First-principles data

* CdMg3S4 in R3m, at 0.5 GPa: DFT-PBEsol calculated smallest direct gap 2.192 eV
* cubic Rb2SeI6 in Fm-3m, cubic: DFT-HSE06 formation energy -0.79 eV per atom
* cubic Li3Ga in Fm-3m, cubic, 3 GPa: DFT-HSE06 lowest optical phonon at the zone centre (negative if imaginary) 235.6 cm⁻¹
* tetragonal Y2NiZnC in P4/mmm, tetragonal: DFT-PBEsol lowest optical phonon at the zone centre (negative if imaginary) 64.16 cm⁻¹, resistivity from phonons at 300 K (in the basal plane) 43.53 μΩ cm, resistivity from phonons at 300 K (along c) 25.94 μΩ cm, electron-phonon coupling constant λ 0.442, electrons' mean free path at 300 K 3.886 nm
* monoclinic Ga3P2As in C2/m, monoclinic: HSE12 calculated band gap 1.41 eV
* rhombohedral KAl2BiO6 in R3, rhombohedral, 8 GPa: SevenNet-0 (machine-learned potential) volume 10.8 Å³ per atom
* monoclinic PtAg3 in C2/m, monoclinic: DFT-PBEsol (remark: without LO-TO splitting) highest zone-center phonon 192 cm⁻¹
* orthorhombic InGa2Ge in Pmmm, orthorhombic: DFT-PBEsol volume 20.3 Å³ per atom
* monoclinic Ba2Sc2Ag2SeS5 in Cm, monoclinic: r²SCAN+SOC hole mass (harmonic mean over directions) 0.557 m_e
* monoclinic Mg3ZnSeTe3 in Cm, monoclinic, +1.5% equibiaxial strain in (100), other strain components zero: DSH calculated smallest direct gap 3.029 eV
* TaZr2 in I4/mmm: DFT-PBEsol density of states within about 0.2 eV of the Fermi level 1.589 states/eV per atom, Drude plasma energy (mean over directions) 5.818 eV, Drude plasma energy (in the basal plane) 5.490 eV, Drude plasma energy (along c) 6.425 eV, resistivity times mean free path, ρλ (mean over directions) 6.528 10⁻¹⁶ Ω m², resistivity times mean free path, ρλ (in the basal plane) 7.269 10⁻¹⁶ Ω m²
* tetragonal Cu3Al in I4/mmm, tetragonal: DFT-PBEsol volume 12.0 Å³ per atom
* orthorhombic YAuOSe in Cmme, orthorhombic: DFT-r2SCAN volume 18.8 Å³ per atom
* tetragonal BaSrCu in I4mm, tetragonal: DFT-PBEsol elastic constant C13 8.88 GPa, elastic constant C33 33.90 GPa, elastic constant C44 9.41 GPa, Drude plasma energy (mean over directions) 3.420 eV, Drude plasma energy (in the basal plane) 3.482 eV, Drude plasma energy (along c) 3.293 eV
* tetragonal MnAu2 in I4/mmm, tetragonal: DFT-r2SCAN density 14.84 g/cm³, mean distance to the nearest neighbour 2.777 Å, lattice constant a 3.388 Å, lattice constant c 8.751 Å, mean distance from the Mn site to its 10 nearest neighbours 2.816 Å; vs lab value: density 15.33 g/cm³ (body-centred tetragonal, powder, Debye-Scherrer X-ray diffraction), a = 3.359, c = 8.746 Å (C11b)
* trigonal CsCdTlCl6 in P312, trigonal: optB88-vdW electron effective mass 0.98 electron masses